Calculations on aqueous C3H4O3²⁻ (singlet; ligand, in any protonation state: L-lactate) with B3LYP-D4/C-PCM with no outer waters yield a zero-point energy of 180.1 kJ/mol.
With B3LYP-D4/C-PCM with no outer waters, we obtain for aqueous C6H5O3⁻ (singlet; ligand, in any protonation state: maltolate) a zero-point energy of 259.9 kJ/mol.
With B3LYP-D4/C-PCM with no outer waters, we obtain for [SnCl₄]2- in aqueous media (distorted seesaw, singlet) a zero-point energy of 6.2 kJ/mol and a coordination number of Sn of 4.
Calculations on aqueous NO2⁻ (singlet; ligand, in any protonation state: nitrite) with B3LYP-D4/C-PCM with no outer waters yield a zero-point energy of 20.8 kJ/mol.
Calculations on [AgCl₃]2- in aqueous media (trigonal planar, singlet) with B3LYP-D4/C-PCM with no outer waters yield a zero-point energy of 4.1 kJ/mol, a harmonic wavenumber of the symmetric stretch of the bonds to Ag of 191 cm-1 and a coordination number of Ag of 3.